Task: estimate the r²SCAN+rVV10 result for IrTeCl (space group P2/m).
Answer: total magnetic moment per atom 0.0 μB per atom

Q: What does HSEsol give for monoclinic CuLuCaS3 (space group P21/m)?
A: The total magnetic moment per atom is 0.0 μB per atom.

Q: What does r2SCAN meta-GGA give for tetragonal Cs2AsF7 (space group P4/nmm)?
A: The total magnetic moment per atom is 0.0 μB per atom.

Task: estimate the r²SCAN+D4 result for rhombohedral S2O2Cl5 (space group R3).
Answer: total magnetic moment per atom 0.0 μB per atom

Task: estimate the r2SCAN meta-GGA result for tetragonal Ti4SiB (space group P4/nbm).
Answer: total magnetic moment per atom 0.0 μB per atom

Q: What does r²SCAN+rVV10 give for orthorhombic CuLuSrSe3 (space group Cmcm)?
A: The total magnetic moment per atom is 0.0 μB per atom.

Q: What does GGA-PBE give for B2 ZnRh?
A: The total magnetic moment per atom is 0.0 μB per atom.

Task: estimate the r2SCAN meta-GGA result for trigonal Ti9N (space group P-3m1).
Answer: total magnetic moment per atom 0.0 μB per atom

Task: estimate the r2SCAN meta-GGA result for monoclinic W3CrN6 (space group C2/m).
Answer: total magnetic moment per atom 0.0 μB per atom

Task: estimate the r²SCAN+U+rVV10 result for ZnMnGe2O6 (space group C2/c).
Answer: total magnetic moment per atom 0.0 μB per atom

Task: estimate the r2SCAN meta-GGA result for monoclinic sodium orthoniobate (space group P21).
Answer: total magnetic moment per atom 0.0 μB per atom

Q: What does r²SCAN+U give for trigonal Cr3O8 (space group P-3) (remark: the magnetic order is undecided)?
A: The total magnetic moment per atom is 0.2 μB per atom.

Task: estimate the GGA-PBE result for Bi4O3(PO4)2 (space group P1).
Answer: total magnetic moment per atom 0.0 μB per atom

Task: estimate the r²SCAN+rVV10 result for rhombohedral ThRaF6 (space group R-3c).
Answer: total magnetic moment per atom 0.0 μB per atom

Q: What does r²SCAN+rVV10 give for trigonal Mg4S3Br2 (space group P-3m1)?
A: The total magnetic moment per atom is 0.0 μB per atom.

Task: estimate the r²SCAN+rVV10 result for orthorhombic RbNiSe2H (space group Fmm2).
Answer: total magnetic moment per atom 0.0 μB per atom